Calculated properties

| Formula | Case | Theory | Remark | Result |
|---|---|---|---|---|
| neutral F atom interacting with a neutral Cl atom in vacuum | ΔE = E_pair − ΣE_atom, lowest electronic state identified | scalar-relativistic r2SCAN | not checked against measurements | interaction potential at an internuclear distance of 1.4 Å -1.491 eV; interaction potential at an internuclear distance of 1.5 Å -2.378 eV |
| the third transition state in the aqueous cleavage of the Si-N bond of SiH2(NH2)-NHSiH3 (a cluster model of hydrogen-rich nitride or polysilazane) by water (helped by H3PO4) | 3 further explicit waters, etchant at 1 mol/L, associative path; at this point: Si-O forms | ωB97M-V/SMD//B3LYP-D4 | - | Si–N(leaving group) Wiberg bond index 0.46; IAO net charge q(Si) of the central atom 1.25 e; leaving N atom charge (IAO) -0.92 e; Si-O Wiberg bond order (forming bond) 0.14 |